bilayer of GaSe-type GaInS2 (S-Ga-In-S from the bottom) on ZrS2 in AbC BaaB stacking, anion positions in capital letters, lowest plane first, strained to remove the lattice mismatch by optB86b-vdW (remark: not checked against measurements) → energy relative to AbC AccA stacking 10.97 meV per unit cell, interlayer separation measured between the facing planes of atoms 3.064 angstrom, electrostatic potential of the top vacuum region relative to the bottom one -416.8 mV, in-plane rigid-layer mode frequency 14.5 1/cm, interlayer breathing mode frequency in the rigid-layer approximation 32.7 1/cm
antiparallel bilayer of GaSe-type AlSe on HfSe2 in AbC CbbC stacking, anion positions in capital letters, lowest plane first, strained to remove the lattice mismatch by HSE06-D3(BJ) on r2SCAN+rVV10 geometries (remark: not checked against measurements; sensitive to the layer spacing, which this method didn't relax) → energy relative to AbC AccA stacking 110.23 meV per unit cell
a bilayer of GaSe-type Ga2SSe (S-Ga-Ga-Se from the bottom) on ZrS2 midway between AbC AccA and AbC BaaB stacking, sites lettered from the bottom, anions in capitals, strained to a common lattice by HSE06-D3(BJ) on r2SCAN+rVV10 geometries (remark: not checked against measurements; sensitive to the layer spacing, which this method didn't relax) → energy relative to AbC AccA stacking 24.74 meV per unit cell
bilayer of GaSe-type GaInS2 (S-In-Ga-S from the bottom) on PtSe2 in AbC BaaB stacking, anion positions in capital letters, lowest plane first, strained to remove the lattice mismatch by rev-vdW-DF2 (remark: not checked against measurements; sensitive to the choice of valence shells) → energy relative to AbC AccA stacking 1.16 meV per unit cell, interlayer separation measured between the facing planes of atoms 2.965 angstrom
a bilayer of GaSe-type GaInS2 (S-Ga-In-S from the bottom) on HfSe2 midway between AbC AccA and AbC BaaB stacking, sites lettered from the bottom, anions in capitals, strained to a common lattice by HSE06-D3(BJ) on r2SCAN+rVV10 geometries (remark: not checked against measurements; sensitive to the layer spacing, which this method didn't relax) → energy relative to AbC AccA stacking 27.11 meV per unit cell
bilayer of GaSe-type Ga2SeTe (Se-Ga-Ga-Te from the bottom) on ZrSe2 midway between AbC AccA and AbC BaaB stacking, anion positions in capital letters, lowest plane first, strained to remove the lattice mismatch by rev-vdW-DF2 (remark: not checked against measurements; rough, as the gap is nearly or fully closed; sensitive to the choice of valence shells) → energy relative to AbC AccA stacking 21.22 meV per unit cell, interlayer separation measured between the facing planes of atoms 3.224 angstrom
bilayer of GaSe-type GaInS2 (S-Ga-In-S from the bottom) on SnS2 in AbC CbbC stacking, anion positions in capital letters, lowest plane first, strained to remove the lattice mismatch by optB86b-vdW (remark: not checked against measurements) → energy relative to AbC AccA stacking 77.10 meV per unit cell, interlayer separation measured between the facing planes of atoms 3.696 angstrom, electrostatic potential of the top vacuum region relative to the bottom one -337.4 mV
a bilayer of GaSe-type Ga2SSe (S-Ga-Ga-Se from the bottom) on SnS2 midway between AbC AccA and AbC BaaB stacking, sites lettered from the bottom, anions in capitals, strained to a common lattice by r2SCAN+rVV10 (remark: not checked against measurements) → energy relative to AbC AccA stacking 15.85 meV per unit cell, interlayer separation measured between the facing planes of atoms 3.245 angstrom, electrostatic potential of the top vacuum region relative to the bottom one 237.7 mV